First-principles data

Q: What does DFT-r2SCAN give for Ta₂Cr₃Al (R3̄m)?
A: The mean Ta Bader volume is 16.3 Å3, the mean Cr Bader volume is 14.5 Å3 and the mean Al Bader volume is 7.8 Å3.